HoCd4 [Imma] / DFT (r2SCAN) (remark: 4f levels left out) / calculated band gap: 0.00 eV
vanadium monotelluride [P4/nmm] / r²SCAN+rVV10 / calculated band gap: 0.21 eV
cubic potassium trichlorostannate / hybrid DFT (HSE06) / calculated band gap: 1.08 eV
Sr3Sb2O6 [P-1] / DFT (r2SCAN) / calculated band gap: 3.06 eV
Pd2SeI2 [I41/amd], start: r²SCAN / GW (G0W0@r²SCAN) / calculated band gap: 1.50 eV
BiGaS3 [P21/m] / hybrid DFT (HSE06) / calculated band gap: 2.11 eV
Ca2TiSnGe2O10 [P-1] / hybrid DFT (HSE06) / calculated band gap: 4.95 eV
Rb3Ir2H9 [P63/mmc] / hybrid DFT (HSE06) / calculated band gap: 3.51 eV
Al2SnO5 [Pnnm] / hybrid DFT (HSE06) / calculated band gap: 4.37 eV
C14 TiZn2 [P63/mmc] / DFT (r2SCAN) / calculated band gap: 0.00 eV
Hf3Si2 [P4/mbm] / DFT (r2SCAN) / calculated band gap: 0.00 eV
Ca3GeN3 [R-3] / hybrid DFT (HSE06) / calculated band gap: 1.26 eV
aluminum metaphosphate [Cc] / hybrid DFT (HSE06) / calculated band gap: 7.92 eV
Ruddlesden-Popper Ba2SnO4 [I4/mmm] / hybrid DFT (HSE06) / calculated band gap: 4.37 eV
Ca3Ni7C2 [R-3m] / DFT (r2SCAN) / calculated band gap: 0.00 eV
Cu2MgSiS4 [Pmn21] / hybrid DFT (HSE06) / calculated band gap: 3.06 eV [measured: band gap = 3.2 eV (orthorhombic)]